Relaxed structures from a DFT study of these cases:
- C on O's site with added H near the interface of amorphous SiO2 on amorphous InGaZnO4
- C on O's site near the interface of amorphous SiO2 on amorphous InGaZnO4

They can include metastable forms and reference structures, such as a clean host or a free molecule. Learned potentials proposed many of the starting structures, and made any amorphous part.

A periodic cell (CGa20HIn20O149Si35Zn20, net moment 1 μB), relaxed in HSE06:
246
Lattice="11 0 0 0 11 0 0 0 26.3236" pbc="T T T"
O 6.882 4.545 0.023
O 4.762 10.311 0.026
Si 9.319 10.073 0.08
O 7.628 9.959 0.165
O 9.757 0.546 0.394
O 6.717 1.889 0.422
O 1.562 7.487 0.53
Zn 8.847 2.145 0.597
O 4.648 3.759 0.567
Zn 0.441 5.803 0.597
Ga 6.281 0.147 0.72
O 2.175 2.494 0.727
O 2.136 10.443 0.818
In 5.402 5.796 0.933
O 9.536 6.049 1.003
O 6.657 7.453 1.126
O 10.003 9.044 1.158
In 8.629 7.606 1.88
Ga 0.94 8.724 1.917
Zn 3.001 3.871 1.983
In 1.909 1.004 2.202
O 9.056 3.22 2.182
O 1.055 4.731 2.196
O 6.055 10.774 2.481
O 4.322 5.406 2.685
Zn 4.619 9.385 2.739
Ga 10.693 3.608 2.868
O 2.723 8.466 2.85
O 10.978 7.489 3.091
O 0.75 10.254 3.124
O 5.995 2.836 3.198
O 0.44 2.002 3.308
O 3.125 2.53 3.442
O 3.513 10.937 3.351
Zn 7.859 2.496 3.47
O 8.171 8.557 3.656
Ga 5.553 4.507 3.808
Zn 3.666 6.993 3.762
O 7.016 5.611 3.929
Zn 0.807 5.907 3.903
Zn 7.414 10.305 3.863
In 5.036 1.2 4.019
O 8.555 0.846 4.247
Ga 2.24 9.854 4.166
O 5.143 8.213 4.276
O 10.361 4.527 4.499
In 10.639 0.624 4.655
In 9.959 8.172 4.776
O 2.418 6.141 4.947
Zn 6.844 7.4 4.858
Ga 2.558 2.205 5.175
O 6.162 10.89 5.271
O 1.739 0.56 5.395
In 8.416 4.95 5.377
O 4.76 4.582 5.466
O 7.3 3.177 5.598
O 2.634 9.017 5.718
O 10.556 9.845 5.72
O 8.597 6.963 5.826
O 4.254 1.882 5.903
Zn 5.057 9.318 5.983
O 0.192 7.026 6.109
O 10.112 1.871 6.306
O 1.868 3.565 6.251
Zn 10.876 3.663 6.334
Ga 3.148 4.981 6.297
In 7.934 1.268 6.363
Ga 1.894 7.533 6.528
Ga 5.648 3.537 6.751
O 6.235 7.958 6.965
O 9.454 4.798 7.286
In 1.999 10.493 7.255
O 8.183 10.525 7.447
O 2.995 6.383 7.458
Ga 10.016 6.637 7.51
Ga 4.5 0.982 7.643
O 6.126 1.849 7.607
Zn 10.047 9.834 7.596
O 4.249 10.16 7.569
O 6.591 4.925 7.682
O 3.991 3.897 7.905
Ga 7.53 8.864 7.885
O 2.741 1.27 8.166
O 1.593 8.631 8.191
Zn 10.362 1.666 8.338
O 9.218 8.137 8.259
O 8.484 2.24 8.44
Zn 5.704 6.641 8.401
O 0.316 10.991 8.447
Ga 2.396 3.023 8.468
Ga 7.971 4.042 8.595
O 0.563 3.265 8.736
O 0.366 6.175 8.787
Ga 6.795 1.507 9.402
In 2.298 6.978 9.409
O 4.356 7.651 9.508
O 6.846 9.144 9.588
O 5.023 0.728 9.681
Ga 10.787 4.688 9.656
In 4.747 9.633 9.712
Zn 4.827 4.099 9.834
O 6.623 3.326 9.924
O 8.953 4.894 9.925
Zn 0.933 9.657 9.994
O 3.122 3.023 10.257
O 6.305 6.155 10.436
O 3.508 5.569 10.579
O 7.666 0.749 10.826
O 2.859 10.139 10.754
In 8.352 9.73 10.865
O 10.315 10.365 10.853
In 3.176 1.133 11.03
O 1.398 7.998 11.104
Ga 7.943 5.846 11.211
O 0.545 4.972 11.316
Ga 4.792 6.745 11.33
O 9.78 2.511 11.437
Zn 2.378 4.293 11.526
O 9.002 7.264 11.668
In 7.75 2.68 11.805
Ga 10.607 0.908 11.858
O 1.304 1.592 12.003
O 4.747 8.501 12.066
O 5.739 2.508 12.341
In 0.139 6.9 12.348
Zn 10.581 3.835 12.616
O 7.619 4.648 12.575
In 2.702 8.905 12.737
O 7.567 9.513 12.765
O 3.633 1.17 13.1
O 4.59 5.723 13.094
O 9.939 0.044 13.413
O 2.21 6.861 13.407
Si 5.152 1.578 13.55
O 2.477 4.181 13.453
Zn 8.495 7.925 13.489
Ga 5.752 9.23 13.522
O 5.941 0.155 13.694
Zn 7.921 0.219 13.7
O 10.295 5.484 13.66
O 10.39 8.383 13.687
O 1.369 10.109 13.756
In 6.023 4.282 13.936
Si 3.14 5.623 13.912
In 1.933 2.101 14.009
O 8.241 2.104 13.994
O 10.873 2.659 14.137
Si 10.836 9.87 14.14
O 6.688 7.799 14.359
O 4.093 9.226 14.53
O 5.183 2.59 14.78
Si 9.482 2.539 14.967
Si 9.9 5.419 15.233
O 9.127 4.02 15.52
O 6.426 5.406 15.537
O 3.433 5.61 15.504
C 8.859 6.84 15.715
Si 7.023 6.858 15.67
O 10.351 10.002 15.7
O 2.142 2.123 15.982
O 0.262 5.442 16.105
Si 4.03 9.726 16.086
O 9.716 1.526 16.201
H 9.382 7.659 16.205
O 5.388 10.568 16.324
O 2.744 10.621 16.438
O 7.905 10.734 16.532
Si 9.508 10.994 16.656
Si 3.65 5.095 17.028
O 6.503 7.594 17.006
Si 2.487 1.079 17.125
O 4.532 3.769 17.078
O 4.064 8.52 17.151
Si 6.517 0.162 17.286
O 6.346 1.762 17.426
Si 0.683 5.391 17.647
O 2.199 4.85 17.718
Si 5.153 7.578 17.883
O 3.803 1.459 18.004
Si 5.012 2.529 17.96
O 4.448 6.146 17.963
O 1.284 0.983 18.198
O 0.619 6.907 18.241
O 9.977 10.739 18.168
O 10.652 4.479 18.505
O 6.436 10.543 18.778
Si 10.958 0.693 19.037
O 10.087 2.025 19.321
O 5.657 8.102 19.34
O 5.373 3.066 19.451
O 2.599 8.07 19.612
Si 1.159 7.331 19.693
Si 10.364 3.534 19.782
Si 5.818 9.613 19.934
O 0.153 8.353 20.442
O 4.296 9.963 20.382
O 0.342 10.985 20.424
O 3.129 3.969 20.482
O 1.34 5.989 20.561
O 0.664 3.478 20.726
Si 4.711 3.819 20.696
O 9.126 4.081 20.694
O 5.263 5.333 20.882
Si 3.313 8.786 20.884
Si 1.779 4.548 21.116
Si 0.595 9.667 21.299
O 6.69 9.763 21.274
O 2.144 9.495 21.738
O 4.043 7.627 21.758
O 4.977 2.984 22.049
Si 5.01 6.379 22.084
Si 8.825 3.939 22.276
O 6.469 6.938 22.437
O 7.553 2.993 22.535
O 1.915 4.728 22.707
O 10.785 9.789 22.665
O 8.885 8.01 22.843
Si 6.733 10.343 22.799
O 6.067 0.811 22.915
Si 6.122 2.408 23.017
O 10.157 3.412 23.017
O 8.528 5.384 22.997
O 8.313 10.576 23.105
Si 7.849 6.848 23.221
O 4.371 5.545 23.344
Si 9.417 9.447 23.397
Si 2.921 5.052 23.91
O 6.076 9.337 23.852
O 5.803 2.887 24.534
Si 10.563 3.446 24.587
O 2.373 6.334 24.749
O 0.729 2.362 24.842
O 2.966 3.684 24.79
O 7.583 6.889 24.828
O 9.701 9.404 24.977
O 2.975 0.915 25.112
O 2.835 9.078 25.085
O 10.886 4.936 25.181
O 9.131 3.181 25.337
Si 2.243 2.36 25.433
In 6.191 8.433 25.638
In 8.701 5.262 25.662
Si 2.759 7.573 25.721
Si 3.161 10.476 25.89
Si 5.955 3.21 26.107
O 4.311 7.276 26.2

A periodic cell (CGa20HIn20O149Si35Zn20, charge -1), relaxed in HSE06:
246
Lattice="11 0 0 0 11 0 0 0 26.3236" pbc="T T T"
O 6.863 4.551 0.005
O 4.755 10.325 0.003
O 7.605 9.959 0.148
Si 9.296 10.072 0.067
O 9.726 0.55 0.365
O 6.701 1.894 0.405
O 1.548 7.495 0.525
Zn 8.834 2.155 0.603
O 4.633 3.762 0.556
Zn 0.418 5.809 0.606
Ga 6.27 0.153 0.718
O 2.17 2.5 0.728
O 2.139 10.456 0.817
In 5.383 5.8 0.921
O 9.511 6.062 0.987
O 6.629 7.464 1.115
O 9.98 9.051 1.15
In 8.602 7.615 1.87
Ga 0.95 8.717 1.93
Zn 2.993 3.876 1.995
In 1.926 1.006 2.212
O 9.051 3.223 2.188
O 1.047 4.73 2.188
O 6.066 10.766 2.477
O 4.33 5.399 2.682
O 2.743 8.463 2.848
Zn 4.643 9.376 2.768
Ga 10.694 3.6 2.872
O 10.987 7.483 3.083
O 0.767 10.246 3.124
O 5.999 2.824 3.19
O 0.43 1.984 3.287
O 3.123 2.528 3.449
O 3.531 10.935 3.355
Zn 7.867 2.498 3.497
O 8.172 8.553 3.651
Ga 5.57 4.499 3.802
Zn 3.677 6.989 3.771
O 7.032 5.602 3.925
Zn 0.805 5.902 3.922
Zn 7.432 10.304 3.869
In 5.057 1.191 4.037
Ga 2.255 9.853 4.172
O 8.567 0.842 4.253
O 5.158 8.197 4.294
O 10.376 4.516 4.501
In 10.653 0.623 4.666
In 9.963 8.166 4.771
O 2.434 6.116 4.934
Zn 6.859 7.388 4.878
Ga 2.592 2.195 5.196
O 6.177 10.871 5.273
O 1.759 0.555 5.399
In 8.429 4.939 5.389
O 4.788 4.569 5.462
O 7.318 3.162 5.584
O 2.652 9.005 5.714
O 10.552 9.84 5.709
O 8.609 6.951 5.811
O 4.284 1.866 5.92
Zn 5.087 9.303 6.016
O 0.205 7.012 6.089
O 10.124 1.881 6.298
O 1.899 3.558 6.259
Ga 3.18 4.982 6.294
In 7.957 1.269 6.384
Zn 10.906 3.669 6.359
Ga 1.896 7.535 6.538
Ga 5.669 3.529 6.769
O 6.277 7.96 6.987
O 9.475 4.791 7.28
In 2.068 10.488 7.269
O 3.01 6.387 7.444
Ga 10.044 6.625 7.514
O 8.211 10.526 7.455
O 6.173 1.849 7.63
Zn 10.081 9.835 7.605
O 4.272 10.151 7.586
Ga 4.562 0.963 7.694
O 6.628 4.916 7.684
O 4.026 3.909 7.891
Ga 7.56 8.875 7.925
O 2.796 1.275 8.202
O 9.252 8.132 8.242
O 1.597 8.623 8.176
Zn 10.4 1.664 8.327
O 0.369 0.006 8.404
Zn 5.751 6.648 8.44
O 8.525 2.228 8.47
Ga 2.428 3.039 8.451
Ga 7.99 4.035 8.632
O 0.587 3.27 8.703
O 0.402 6.158 8.763
In 2.333 6.967 9.409
Ga 6.878 1.462 9.467
O 4.376 7.658 9.493
O 6.895 9.138 9.632
O 5.092 0.699 9.69
Ga 10.808 4.681 9.66
In 4.8 9.61 9.822
O 6.665 3.307 9.926
Zn 4.874 4.096 9.855
O 8.975 4.959 9.912
Zn 0.942 9.637 9.974
O 3.158 3.043 10.23
O 6.332 6.187 10.449
O 3.559 5.565 10.557
O 2.859 10.147 10.749
O 10.293 10.359 10.725
O 7.736 0.708 10.924
In 3.15 1.146 10.954
In 8.405 9.551 10.995
O 1.436 8.009 11.077
Ga 7.98 5.904 11.239
O 0.625 4.979 11.271
O 9.798 2.605 11.363
Ga 4.806 6.745 11.367
Zn 2.46 4.286 11.553
O 9.031 7.357 11.642
Ga 10.532 0.939 11.678
In 7.779 2.729 11.838
O 1.255 1.579 11.875
O 4.743 8.534 12.042
O 5.74 2.547 12.304
In 0.205 6.882 12.337
Zn 10.761 3.802 12.621
O 7.605 4.698 12.573
In 2.663 8.985 12.75
O 7.592 9.37 12.909
O 3.627 1.198 13.005
O 4.573 5.722 13.074
O 9.899 0.09 13.252
O 2.233 6.923 13.389
Si 5.143 1.587 13.487
O 2.435 4.217 13.451
O 10.645 8.531 13.505
O 5.916 0.145 13.572
Zn 7.883 0.209 13.583
O 10.364 5.452 13.591
Ga 5.708 9.214 13.576
Zn 8.664 7.893 13.663
O 1.39 10.435 13.783
O 8.221 2.089 13.944
Si 3.116 5.64 13.896
In 1.816 1.72 13.969
In 6.006 4.289 13.951
Si 10.846 10.014 14.047
O 10.87 2.586 14.121
O 3.936 9.374 14.482
O 6.203 7.843 14.625
O 5.203 2.549 14.751
Si 9.451 2.562 14.916
Si 9.784 5.508 15.131
O 9.085 4.054 15.395
C 8.742 6.942 15.386
O 3.394 5.654 15.491
O 6.367 5.37 15.563
O 10.277 10.101 15.579
Si 6.957 6.851 15.668
O 2.157 1.983 15.915
O 0.112 5.532 16.084
H 9.233 7.647 16.059
Si 3.99 9.711 16.077
O 9.63 1.584 16.192
O 5.316 10.621 16.271
O 7.846 10.752 16.52
Si 9.442 0.037 16.6
O 2.693 10.511 16.601
O 4.429 3.76 17.049
Si 3.574 5.109 17.004
Si 2.459 1.032 17.145
O 4.169 8.455 17.056
Si 6.451 0.179 17.25
O 6.604 7.39 17.178
O 6.294 1.779 17.418
O 2.096 4.862 17.648
Si 0.583 5.422 17.595
Si 4.955 2.545 17.934
Si 5.18 7.505 17.888
O 3.765 1.457 18.02
O 4.354 6.127 17.993
O 9.958 10.757 18.096
O 1.242 1.044 18.212
O 0.557 6.921 18.242
O 10.582 4.493 18.483
O 6.36 10.532 18.734
Si 10.902 0.709 19.004
O 10.023 2.031 19.314
O 5.332 3.101 19.419
O 5.571 8.097 19.365
O 2.545 8.098 19.593
Si 1.117 7.336 19.681
Si 10.311 3.547 19.755
Si 5.758 9.618 19.907
O 0.105 8.342 20.449
O 4.245 9.991 20.379
O 0.263 10.975 20.388
O 3.086 3.956 20.479
O 1.327 6.003 20.558
O 0.614 3.495 20.701
Si 4.673 3.838 20.67
O 9.086 4.091 20.691
O 5.204 5.358 20.86
Si 3.264 8.808 20.863
Si 1.738 4.552 21.099
O 6.643 9.785 21.245
Si 0.542 9.673 21.276
O 2.092 9.52 21.717
O 3.988 7.651 21.753
O 4.967 3.006 22.024
Si 4.958 6.401 22.062
Si 8.799 3.944 22.272
O 6.425 6.942 22.422
O 7.539 2.984 22.54
O 10.739 9.803 22.649
O 1.872 4.722 22.697
O 8.844 8.013 22.827
Si 6.687 10.348 22.774
O 6.025 0.819 22.903
Si 6.095 2.416 23.002
O 10.134 3.428 23.017
O 8.487 5.387 22.996
O 8.267 10.577 23.091
Si 7.804 6.853 23.206
O 4.326 5.559 23.323
Si 9.374 9.451 23.382
O 6.035 9.338 23.827
Si 2.88 5.064 23.893
O 5.773 2.895 24.519
Si 10.544 3.458 24.586
O 2.336 6.352 24.729
O 0.71 2.375 24.846
O 2.938 3.703 24.787
O 7.544 6.899 24.816
O 9.668 9.401 24.961
O 2.958 0.929 25.103
O 2.818 9.091 25.079
O 10.867 4.95 25.176
O 9.115 3.192 25.34
Si 2.226 2.374 25.434
In 8.679 5.276 25.644
In 6.159 8.448 25.623
Si 2.737 7.581 25.707
Si 3.152 10.489 25.881
Si 5.937 3.214 26.093
O 4.289 7.275 26.178

A periodic cell (CGa20HIn20O149Si35Zn20, charge +3), relaxed in HSE06:
246
Lattice="11 0 0 0 11 0 0 0 26.3236" pbc="T T T"
Si 9.27 10.078 0.105
O 4.641 10.286 0.143
O 7.603 10.069 0.15
O 6.666 1.892 0.446
Zn 0.423 5.753 0.524
O 1.605 7.397 0.535
O 9.838 0.546 0.569
Zn 8.695 2.153 0.622
O 4.542 3.68 0.646
Ga 6.194 0.156 0.729
O 1.924 2.329 0.666
O 1.915 10.275 0.715
In 5.361 5.791 0.916
O 9.516 5.998 1.002
O 6.656 7.465 1.097
O 9.94 9.022 1.131
In 0.759 0.79 1.541
Zn 2.909 3.53 1.933
In 8.612 7.57 1.877
Ga 1.079 8.658 1.907
O 1.08 4.695 2.137
O 9.067 3.214 2.177
O 6.149 10.859 2.51
O 4.454 5.582 2.728
Zn 4.655 9.535 2.728
Ga 10.69 3.655 2.845
O 2.777 8.591 2.837
O 0.068 7.477 3.068
O 0.7 10.262 3.083
O 0.451 2.015 3.196
O 6.123 2.955 3.212
O 3.655 0.061 3.448
Zn 7.944 2.547 3.569
O 3.408 2.935 3.676
Zn 3.754 7.126 3.719
O 8.254 8.562 3.679
Ga 5.582 4.597 3.811
Zn 0.947 5.891 3.774
Zn 7.508 10.345 3.839
In 5.122 1.347 4.005
O 7.11 5.679 3.994
Ga 2.288 10.073 4.084
O 5.215 8.354 4.24
O 8.66 0.868 4.269
O 10.433 4.548 4.502
In 10.725 0.699 4.659
Zn 6.896 7.475 4.803
In 10.078 8.177 4.755
O 2.468 6.252 4.922
Ga 2.699 2.289 5.191
O 6.311 0.047 5.302
O 1.804 0.706 5.423
In 8.464 5.011 5.429
O 4.914 4.762 5.542
O 7.409 3.183 5.638
O 2.679 9.162 5.657
O 10.693 9.876 5.655
O 8.761 7.03 5.95
Zn 5.143 9.491 5.879
O 4.393 2.01 6.013
Ga 3.212 5.054 6.173
O 0.306 7.143 6.211
Zn 10.956 3.652 6.267
In 7.949 1.22 6.385
O 10.164 1.855 6.361
O 1.981 3.628 6.356
Ga 2.033 7.647 6.482
Ga 5.76 3.568 6.752
O 6.266 8.007 6.791
In 2.179 10.584 7.232
O 9.579 4.749 7.279
O 3.254 6.478 7.379
Zn 10.167 10.164 7.439
O 8.306 10.326 7.413
Ga 10.104 6.585 7.496
O 4.37 10.293 7.533
Ga 4.653 1.11 7.712
O 6.299 1.924 7.72
O 6.725 4.958 7.684
Zn 5.355 6.575 7.774
Ga 7.569 8.697 7.869
O 4.167 4.005 7.98
O 1.783 8.693 8.2
O 2.895 1.358 8.344
O 0.492 0.069 8.399
Zn 10.508 1.766 8.366
Ga 2.546 3.163 8.454
O 8.614 2.224 8.566
Ga 8.128 4.06 8.61
O 8.903 7.564 8.625
O 0.714 3.278 8.814
O 0.542 6.206 8.801
O 4.527 7.757 9.287
In 2.444 7.047 9.395
O 6.894 9.188 9.547
Ga 6.947 1.622 9.587
In 4.818 9.766 9.629
O 5.18 0.82 9.738
Ga 0.007 4.714 9.708
Zn 5.007 4.194 9.871
O 9.168 4.96 9.921
Zn 1.025 9.717 9.932
O 6.822 3.466 10.03
Ga 8.399 6.635 10.234
O 3.237 3.22 10.306
O 6.681 6.238 10.577
O 3.85 5.782 10.704
O 2.919 10.191 10.675
O 10.342 10.458 10.653
In 3.126 1.237 10.803
In 8.414 9.821 10.766
Ga 5.169 7.091 10.931
O 7.823 0.859 11.05
O 1.505 8.037 11.113
O 0.852 4.999 11.344
O 9.742 2.703 11.513
O 9.261 7.504 11.566
Ga 10.468 0.988 11.696
Zn 2.74 4.511 11.655
O 1.231 1.525 11.851
In 7.751 3.112 11.987
O 4.83 8.611 11.964
O 5.805 2.575 12.273
In 0.244 6.91 12.347
Zn 0.014 3.693 12.582
In 2.764 8.954 12.633
O 7.515 9.553 12.604
O 3.636 1.17 12.863
Zn 7.86 0.421 13.222
O 9.888 -0.001 13.256
O 7.67 5.001 13.251
Si 5.092 1.7 13.412
Zn 8.491 8.073 13.391
Ga 5.752 9.449 13.434
O 2.312 6.949 13.485
O 3.124 4.413 13.582
O 5.944 0.317 13.694
O 10.744 5.343 13.669
O 10.413 8.331 13.714
O 1.299 10.166 13.774
In 1.806 1.267 13.931
O 8.292 2.182 13.984
H 3.768 3.728 14.005
O 0.013 2.429 14.066
Si 10.722 9.862 14.106
O 4.801 6.34 14.173
C 7.527 5.662 14.293
Si 3.235 5.922 14.306
O 4.018 9.395 14.387
O 6.678 8.162 14.46
O 4.788 2.662 14.659
Si 9.631 2.408 14.903
O 8.617 6.208 14.9
Si 6.136 6.735 14.99
Si 10.024 5.311 15.092
O 9.452 3.889 15.519
O 10.158 9.968 15.627
In 6.403 3.604 15.739
O 2.149 1.837 15.818
O 2.968 5.676 15.857
Si 3.942 9.66 16.011
O 9.717 1.439 16.171
O 10.911 5.868 16.276
O 5.239 10.547 16.347
O 2.605 10.391 16.516
O 7.749 10.853 16.546
O 6.081 6.707 16.602
Si 9.366 10.941 16.651
O 4.082 8.293 16.836
Si 2.314 0.898 17.091
Si 6.356 0.198 17.283
O 4.155 3.744 17.255
Si 3.233 5.085 17.337
O 6.021 1.824 17.357
Si 5.046 7.341 17.714
Si 0.273 5.491 17.805
O 1.76 4.835 17.931
O 1.042 0.931 18.058
O 3.552 1.321 18.071
Si 4.67 2.451 18.103
O 4.11 6.124 18.215
O 9.813 10.648 18.162
O 10.239 4.467 18.494
O 0.231 6.936 18.499
O 6.327 10.662 18.794
O 5.814 8.097 18.929
Si 10.792 0.633 19.012
O 9.915 1.96 19.291
O 5.146 2.941 19.548
O 2.374 7.984 19.645
Si 10.132 3.476 19.774
Si 5.769 9.514 19.787
Si 0.918 7.322 19.888
O 4.211 9.753 20.137
O 0.299 10.986 20.386
O 2.984 4.044 20.494
O 0.495 3.479 20.633
O 8.9 3.964 20.712
O 0 8.391 20.654
Si 4.543 3.785 20.785
O 1.12 5.993 20.762
Si 3.209 8.706 20.832
O 5.236 5.244 20.919
Si 1.593 4.513 21.154
O 6.537 9.614 21.2
Si 0.558 9.738 21.363
O 4.005 7.565 21.672
O 2.132 9.528 21.716
O 4.748 2.933 22.13
Si 4.952 6.324 22.093
Si 8.651 3.894 22.303
O 6.396 6.9 22.494
O 7.338 3.027 22.626
O 10.758 9.928 22.729
Si 6.634 10.285 22.701
O 5.946 0.75 22.779
O 1.772 4.547 22.753
O 8.854 8.029 22.876
Si 5.937 2.332 23.041
O 9.992 3.325 22.997
O 8.479 5.376 22.985
O 8.217 10.563 22.95
Si 7.819 6.845 23.225
O 4.241 5.484 23.308
Si 9.355 9.509 23.362
O 6.031 9.34 23.846
Si 2.813 4.961 23.901
Si 10.459 3.372 24.546
O 5.598 2.7 24.586
O 0.627 2.268 24.748
O 2.284 6.258 24.73
O 2.883 3.614 24.826
O 7.584 6.882 24.84
O 9.627 9.577 24.95
O 2.837 8.999 25.047
O 2.871 0.822 25.101
O 10.799 4.854 25.15
O 9.051 3.105 25.349
Si 2.131 2.272 25.369
In 6.186 8.403 25.605
In 8.633 5.212 25.672
Si 2.755 7.49 25.673
Si 3.071 10.391 25.883
Si 5.82 3.159 26.117
O 4.321 7.201 26.095
O 6.739 4.519 26.243

A periodic cell (CGa20HIn20O149Si35Zn20, charge +4, net moment 1 μB), relaxed in HSE06:
246
Lattice="11 0 0 0 11 0 0 0 26.3236" pbc="T T T"
Si 9.269 10.11 0.117
O 7.601 10.061 0.209
O 4.537 10.324 0.336
O 6.646 1.895 0.424
Zn 0.469 5.756 0.485
O 1.601 7.42 0.546
O 9.81 0.574 0.601
Zn 8.655 2.168 0.643
Ga 6.177 0.168 0.734
O 1.924 2.377 0.692
O 4.547 3.712 0.655
O 1.794 10.323 0.7
In 5.385 5.794 0.924
O 9.575 5.97 1.044
O 6.774 7.395 1.089
O 9.981 9.038 1.115
In 0.728 0.886 1.575
Zn 2.868 3.61 1.94
In 8.716 7.551 1.944
Ga 0.927 8.738 1.85
O 9.002 3.232 2.195
O 1.035 4.744 2.156
Zn 4.47 9.671 2.534
O 6.093 10.936 2.522
O 4.413 5.645 2.712
O 2.607 8.67 2.8
Ga 10.604 3.741 2.857
O 10.888 7.561 3.094
O 0.592 10.357 3.095
O 0.411 2.118 3.241
O 6.068 3.007 3.217
O 3.526 0.167 3.397
Zn 7.897 2.631 3.63
Zn 3.625 7.206 3.597
O 3.374 3.066 3.697
Zn 0.8 5.973 3.749
O 8.181 8.571 3.715
Ga 5.477 4.622 3.818
Zn 7.428 10.37 3.823
In 5.072 1.373 3.964
O 7.017 5.731 4.061
O 5.053 8.486 4.079
Ga 2.199 10.123 4.065
O 8.592 0.882 4.277
O 10.288 4.665 4.498
In 10.659 0.73 4.64
Zn 6.658 7.555 4.608
O 2.368 6.328 4.84
In 9.973 8.234 4.855
Ga 2.623 2.317 5.143
O 6.225 0.07 5.291
O 1.744 0.741 5.416
O 7.344 3.197 5.633
O 4.827 4.832 5.555
In 8.243 5.153 5.616
O 2.607 9.191 5.63
O 10.708 9.915 5.698
Zn 5.027 9.523 5.799
O 4.327 2.054 5.979
Ga 3.074 5.092 6.035
Zn 10.848 3.706 6.163
O 0.237 7.131 6.228
O 8.668 7.226 6.212
O 10.115 1.893 6.34
O 1.903 3.658 6.33
In 7.879 1.206 6.359
Ga 1.958 7.678 6.45
O 6.127 7.985 6.645
Ga 5.659 3.562 6.718
In 2.067 10.596 7.208
O 9.535 4.792 7.292
O 3.134 6.451 7.324
O 8.243 10.251 7.362
Zn 10.093 10.203 7.459
O 4.264 10.294 7.479
Ga 4.559 1.105 7.643
O 6.74 4.978 7.559
Zn 5.196 6.574 7.608
Ga 10.101 6.613 7.591
O 6.216 1.897 7.673
Ga 7.591 8.51 7.662
O 4.154 3.992 7.991
O 1.718 8.686 8.194
O 2.821 1.37 8.305
Zn 10.471 1.802 8.313
O 0.421 0.078 8.437
Ga 2.497 3.18 8.414
O 8.546 2.206 8.514
Ga 8.096 4.046 8.539
O 0.674 3.271 8.829
O 8.882 7.535 8.76
O 0.493 6.186 8.872
O 4.482 7.692 9.224
In 2.398 7.034 9.381
O 6.806 9.12 9.357
Ga 6.819 1.637 9.492
In 4.759 9.725 9.517
O 5.095 0.79 9.705
Ga 10.966 4.677 9.755
O 6.727 3.484 9.924
Zn 4.909 4.192 9.854
Zn 0.955 9.672 9.934
O 9.107 4.829 9.957
O 3.173 3.197 10.294
Ga 8.393 6.551 10.304
In 8.253 9.948 10.504
O 2.874 10.165 10.648
O 3.805 5.764 10.695
O 6.686 6.192 10.733
O 10.241 10.393 10.677
In 3.073 1.209 10.754
Ga 5.151 7.057 10.869
O 7.716 0.924 10.964
O 1.485 8.001 11.124
O 0.821 4.914 11.391
Ga 10.465 0.897 11.732
O 9.687 2.605 11.652
Zn 2.716 4.479 11.657
O 9.324 7.139 11.716
In 7.729 3.146 11.784
O 1.202 1.473 11.874
O 4.813 8.588 11.887
O 5.832 2.662 12.278
In 0.298 6.827 12.417
O 7.539 9.539 12.417
Zn 10.989 3.628 12.646
In 2.771 8.942 12.598
O 3.638 1.259 12.83
Zn 7.905 0.387 13.194
Zn 8.541 8.098 13.222
Si 5.132 1.679 13.334
Ga 5.794 9.407 13.297
O 9.879 10.969 13.317
O 7.743 4.83 13.424
O 5.974 0.284 13.521
O 2.365 6.951 13.489
O 3.161 4.435 13.586
O 10.433 8.31 13.715
O 10.839 5.248 13.768
O 1.316 10.147 13.771
In 1.821 1.232 13.945
H 3.773 3.763 13.989
O 10.989 2.35 14.125
Si 10.747 9.823 14.139
O 4.875 6.333 14.17
O 8.221 2.051 14.312
C 7.637 5.652 14.338
Si 3.301 5.946 14.317
O 6.763 8.153 14.349
O 4.104 9.406 14.331
O 4.95 2.536 14.69
O 8.691 6.145 14.972
Si 6.214 6.763 14.96
Si 9.679 2.324 15.054
Si 10.098 5.236 15.173
In 6.689 3.15 15.573
O 9.464 3.83 15.622
O 10.237 9.927 15.673
O 2.208 1.857 15.807
O 3.03 5.713 15.864
Si 4.072 9.686 15.954
O 9.864 1.386 16.329
O 10.987 5.811 16.335
O 5.376 10.581 16.288
O 2.739 10.42 16.458
O 6.193 6.717 16.569
O 7.869 10.819 16.663
O 4.226 8.324 16.787
Si 9.49 10.871 16.752
Si 2.428 0.908 17.071
O 4.278 3.789 17.206
Si 6.444 0.183 17.315
O 6.164 1.849 17.336
Si 3.337 5.118 17.337
Si 5.164 7.368 17.691
Si 0.369 5.465 17.865
O 3.696 1.35 18.002
O 1.879 4.859 17.964
O 1.195 0.88 18.084
Si 4.78 2.51 18.066
O 4.222 6.162 18.198
O 9.984 10.547 18.238
O 10.366 4.402 18.53
O 0.261 6.917 18.538
O 6.312 10.706 18.832
O 5.919 8.13 18.907
Si 10.952 0.578 19.052
O 10.05 1.892 19.3
O 5.225 2.985 19.52
O 2.404 7.938 19.688
Si 10.238 3.404 19.805
Si 5.799 9.518 19.811
Si 0.938 7.304 19.934
O 4.233 9.703 20.136
O 0.467 10.971 20.436
O 3.055 4.091 20.49
O 0.586 3.424 20.687
O 8.964 3.863 20.694
O 0.044 8.389 20.704
Si 4.608 3.798 20.779
O 1.11 5.958 20.788
Si 3.254 8.656 20.865
O 5.332 5.235 20.956
Si 1.657 4.503 21.179
O 6.547 9.616 21.231
Si 0.639 9.717 21.424
O 4.065 7.527 21.694
O 2.201 9.46 21.791
O 4.78 2.908 22.101
Si 5.027 6.308 22.131
Si 8.691 3.872 22.282
O 6.45 6.928 22.535
O 7.36 3.045 22.638
Si 6.673 10.295 22.73
O 5.98 0.754 22.808
O 1.851 4.56 22.773
O 10.817 9.944 22.771
O 8.551 5.389 22.869
O 8.912 8.048 22.872
O 8.262 10.578 22.925
Si 5.961 2.34 23.043
O 10.013 3.303 23.013
Si 7.908 6.833 23.196
O 4.32 5.471 23.352
Si 9.394 9.529 23.363
Si 2.877 4.973 23.932
O 6.093 9.38 23.918
O 5.588 2.725 24.576
Si 10.476 3.374 24.557
O 0.647 2.275 24.77
O 2.353 6.271 24.765
O 7.694 6.843 24.818
O 2.909 3.628 24.859
O 9.604 9.609 24.962
O 2.889 0.846 25.144
O 10.819 4.864 25.139
O 2.847 9.028 25.096
Si 2.146 2.296 25.395
O 9.077 3.112 25.377
In 6.322 8.335 25.605
In 8.662 5.199 25.732
Si 2.786 7.516 25.714
Si 3.018 10.419 25.939
Si 5.81 3.176 26.108
O 4.36 7.253 26.15
O 6.749 4.52 26.237
